AlSiTe3 (P-31m) by r2SCAN+rVV10 => density 4.97 g cm⁻³, formation energy ΔEcp relative to the most competing phases -14 meV per atom, cohesive energy per atom 3.52 eV atom⁻¹
ZnAl₂S₄ (zinc thioaluminate) (Fd-3m) by r²SCAN => density 3.27 g cm⁻³, formation energy ΔEcp relative to the most competing phases -27 meV per atom, cohesive energy per atom 4.13 eV atom⁻¹; vs experimental value: density 3.29 g/cm³ (spinel, calculated from lattice parameter)
zircon-type hafnium silicate by r²SCAN => density 6.95 g cm⁻³, formation energy ΔEcp relative to the most competing phases -40 meV per atom, cohesive energy per atom 7.18 eV atom⁻¹; vs experimental value: density 6.97 g/cm³ (hafnon, calculated from X-ray cell, synthetic)
CdBe₁₅Si₁₆As₃₂ (I-4) by r2SCANh => density 4.20 g cm⁻³, formation energy ΔEcp relative to the most competing phases 10 meV per atom
Ge₂N₃H (Cmc2₁) by r2SCAN+rVV10 => density 4.58 g cm⁻³, formation energy ΔEcp relative to the most competing phases -3 meV per atom, cohesive energy per atom 4.37 eV atom⁻¹
Nb-Sn compound NbSn₂ (P6₂22) by r²SCAN => density 8.82 g cm⁻³, formation energy ΔEcp relative to the most competing phases 35 meV per atom, cohesive energy per atom 4.36 eV atom⁻¹, total DOS at the Fermi energy 0.68 per eV per atom; vs experimental value: NbSn2 (Fddd): density 8.08 g/cm³
nickel tin selenide (NiSnSe) (P2₁3) by r²SCAN => density 7.65 g cm⁻³, formation energy ΔEcp relative to the most competing phases 14 meV per atom, cohesive energy per atom 3.83 eV atom⁻¹, total DOS at the Fermi energy 0.19 per eV per atom
zirconium tantalum carbide (ZrTa₅C₆) (C2/m) by r²SCAN => density 12.99 g cm⁻³, formation energy ΔEcp relative to the most competing phases 0 meV per atom, cohesive energy per atom 8.32 eV atom⁻¹, total DOS at the Fermi energy 0.29 per eV per atom
Sc₂TeO₆ (scandium tellurate) (P321) by r²SCAN => density 4.88 g cm⁻³, formation energy ΔEcp relative to the most competing phases -77 meV per atom, cohesive energy per atom 5.74 eV atom⁻¹
Fe-Co compound Fe₄Co₃ (R-3m) by r²SCAN => density 8.35 g cm⁻³, formation energy ΔEcp relative to the most competing phases 90 meV per atom, cohesive energy per atom 4.79 eV atom⁻¹, total DOS at the Fermi energy 0.47 per eV per atom
Na6MgZr3Si2O8(PO4)4 (P1) by r2SCAN+rVV10 => density 3.23 g cm⁻³, formation energy ΔEcp relative to the most competing phases 37 meV per atom, cohesive energy per atom 5.85 eV atom⁻¹
Co-Ni compound Co₅Ni₂ (C2/m) by r²SCAN => density 9.17 g cm⁻³, formation energy ΔEcp relative to the most competing phases 24 meV per atom, cohesive energy per atom 4.70 eV atom⁻¹, total DOS at the Fermi energy 0.79 per eV per atom